Calculated properties

| compound | space group | system | functional | remark | result |
|---|---|---|---|---|---|
| Si(111), with one H on each top Si atom | - | etch step (*Si)SiH(OH)2 + HF(g) → *SiH + SiHF(OH)2(g) (HF breaking the last Si-Si back bond), 1.15 nm² cell | r2SCAN+rVV10 | - | Si-F distance at the transition state (a bond that the reaction forms) 2.04 Å; Si-H distance at the transition state (a bond that the reaction forms) 1.76 Å; fluorine–hydrogen separation in the transition state for the bond that breaks 1.24 angstrom; TS bond distance of the Si–Si bond cleaved in the reaction 2.68 angstrom; lower bound on the imaginary frequency of the transition state 930 1/cm |
| scandium rhenium oxide (ScRe<sub>2</sub>O<sub>6</sub>) | P2<sub>1</sub>/c | crystal structure from r²SCAN, cell edges b, c, a in order of increasing length | HSE06 | - | constant-mean-free-path ρλ (harmonic mean over the three principal axes) 27.7 ×10⁻¹⁶ Ω m² |
| amorphous HfO<sub>2</sub> between (001)-oriented TiN electrodes | - | - | LAK | one small model of the interface | Bader electron transfer from oxide to electrode per interface area -0.59 per nm² |
| Ta(NMe2)5 adsorbed on β-Si3N4(0001) with 6.0 F and 6.0 NH per nm² | - | coverage 0.67 per nm², intact | r2SCAN+rVV10 | - | minimum non-bonding H···H separation, adsorbate to surface 2.11 angstrom; largest Ta-N bond length change upon adsorption 0.055 angstrom; largest C-H bond length change upon adsorption -0.012 angstrom; largest C-N bond length change upon adsorption -0.011 angstrom |
| Mo (110), bare | - | reaction MoO2Br2 → MoO2Br* + Br* at a full inhibitor layer of bis(dimethylamino)dimethylsilane (bound by SiMe2(NMe2)2 → SiC6H17N2* + ½ H2; 2.0 per nm²), supercell area 1.54 nm², p<sub>gas</sub> = 10 Pa | transition-state theory on rev-vdW-DF2//r2SCAN+rVV10 | not checked against measurements; from a constrained structure, not a true saddle; the adsorbed precursor is ionized, so this holds only at about one per cell; the inhibitors move aside, over an unknown barrier; the rate leaves out the wait in a deeper state, so may be far too fast; the top may be a constrained point on the way into the layer; with estimated vibrations | base-10 logarithm of the per-site net rate in s⁻¹ at 250 °C, assuming no competing reactions 4.1; base-10 logarithm of the per-site net rate in s⁻¹ at 400 °C, assuming no competing reactions 4.0; base-10 logarithm of the per-site net rate in s⁻¹ at 550 °C, assuming no competing reactions 3.6 |
| wurtzite AlN with La on 8.33% of the cation sites | - | (0001) film at +3% biaxial strain, one quasi-random Al44La4N48 cell, uniform polarization reversal through the layered hexagonal structure | r2SCAN+rVV10 | not checked against measurements | energy barrier to polarisation reversal, ΔE<sub>b</sub> 265.0 meV per formula unit; energy of the polarization-reversed state with respect to the starting state, for a fixed dopant arrangement 1.0 meV per formula unit; P<sub>s</sub> along c (ΔP/2) 113.3 μC/cm2 |
| Ru (0001), bare | - | reaction HfCp(NMe2)3 → Hf(C5H5)(NMe2)2* + NMe2* (HfCp(NMe2)3 = (cyclopentadienyl)tris(dimethylamido)hafnium) at a full inhibitor layer of CF3COOH (bound by CF3COOH → C2O2F3* + ½ H2; 6.3 per nm²), less one molecule per cell,, 1.57 nm² of surface per supercell | optB88-vdW//r2SCAN+rVV10 | not checked against measurements; an unconfirmed saddle; the inhibitors move aside, over an unknown barrier | transition-state energy referenced to the reactants at infinite separation 0.96 eV; E<sub>TS</sub>(inhibited) − E<sub>TS</sub>(uninhibited), each at its best site 2.66 eV |
| non-crystalline TiO<sub>2</sub> with 4.1 surface OH groups per square nanometer | - | reaction C3H9Si* + H2O → C3H10OSi + H* at a full inhibitor layer of (dimethylamino)trimethylsilane (bound by SiMe3(NMe2) + H* → SiC3H9* + C2H7N; 3.4 per nm²), 1.46 nm² of surface per supercell | r2SCAN+rVV10 | one patch of a glass that a learned potential made | Si–O separation at the saddle point for the bond that forms 1.98 angstrom; H–O separation at the saddle point for the bond that forms 2.28 angstrom; O–H separation at the saddle point for the bond that breaks 0.98 angstrom; Si–O separation at the saddle point for the bond that breaks 1.89 angstrom; lower bound on the imaginary frequency of the transition state 62 1/cm |
| SiCl<sub>2</sub> on NH-covered TiN(111) (θ = 1 ML NH, next-layer N sites) | - | associative (non-dissociative) adsorption at 1.08 nm⁻² | rev-vdW-DF2 | an idealized termination | shortest bond from adsorbate Si to surface N 1.77 angstrom |
| Si0.5Ge0.5(100)-(2×1), with one H on each dimer atom | - | etch step (*Ge)SiH3 → *GeH + SiH2(g) (SiH2 leaving; once the site has reacted with 2 H2), at the Si that starts bonded to H at 1.48, H at 1.48, H at 1.49 and Ge at 2.39 Å, whose 1.48 Å bond breaks, whose 2.39 Å bond breaks, 1.22 nm² cell | r2SCAN+rVV10 | may include the relief of strain in an etched pit; one random arrangement of the alloy | newly formed Ge–H bond distance in the product state 1.53 angstrom |
| two-atom system of uncharged Ru and Pt in free space | - | pair energy minus the sum of the isolated-atom energies, lowest state found | scalar-relativistic LDA | not checked against measurements; lacks spin-orbit coupling, which matters here | energy relative to the separated atoms at R = 1.8 Å -1.122 eV; energy relative to the separated atoms at R = 2 Å -4.483 eV; energy relative to the separated atoms at R = 2.2 Å -5.334 eV |
| hydroxylated monoclinic HfO<sub>2</sub>(001) with 7.6 μ-OH per nm², after adsorbing 1.9 HF/nm² | - | periodic surface cell, 1.05 nm² in area | r2SCAN+rVV10 | - | N<sub>broken</sub> (back bonds, per cell) 0.0 |